At the HSE level, O vacancy near the amorphous SiO₂/amorphous InGaZnO₄ interface (model 2) (a-SiO₂ side of interface 1, d = 0.4 Å) (remark: one site in one model; one charge is only metastable; this method missed its lab check) shows an ε(-1/-2) − E_VBM, a-InGaZnO₄ of 3.35 eV.
According to r²SCAN, interstitial-type O defect near the boundary of non-crystalline Al₂O₃ on non-crystalline InGaZnO₄ (5.0 Å deep in the amorphous Al₂O₃ measured from interface #2, number of bonds: 1 to O for charge +2 e, 3 to Al for charge -2 e) (remark: one site in one model; a metastable level in HSE06; the glass itself may hold the carrier; not converged with the cell's size; its depth differs with its charge; the same calculation in HSE06 missed its lab check) has an ε(0/-1) − E_VBM, a-InGaZnO₄ of 1.30 eV and an ε(-1/-2) − E_VBM, a-InGaZnO₄ of 1.15 eV.